Simulation summary

| Compound | System | Method | Remark | Lower bound on the orders of magnitude by which uptake is faster on Cu(111) than on Si₃N₄ at 150 °C | Lower bound on the orders of magnitude by which uptake is faster on Cu(111) than on Si₃N₄ at 250 °C | Lower bound on the orders of magnitude by which uptake is faster on Cu(111) than on Si₃N₄ at 350 °C | Orders of magnitude by which uptake on Cu(111) is faster than on Si₃N₄ at 150 °C, upper limit | Orders of magnitude by which uptake on Cu(111) is faster than on Si₃N₄ at 250 °C, upper limit | Orders of magnitude by which uptake on Cu(111) is faster than on Si₃N₄ at 350 °C, upper limit |
|---|---|---|---|---|---|---|---|---|---|
| bare Cu(111) surface versus an amorphous Si₃N₄ surface with 4.3 NH₂ per nm² and 4.3 NH per nm² | initial uptake of HfCl4 after the inhibitor pivalic acid (100 Pa; a full layer wherever it stays), precursor at 10 Pa | transition-state theory on r2SCAN+rVV10 (no better than guessing on published processes) | this method missed its lab check on sticking probabilities; first steps on ideal surfaces, not a film's selectivity; one patch of a glass that a learned potential made; the limits are for a further step that takes 1 s or no time; the slab has a lower form; this approach missed its lab check on selectivity; uptake on Cu(111) is rough; uptake on Si3N4 may be too low | 30.6 | 24.9 | 21.2 | 36.2 | 29.8 | 25.5 |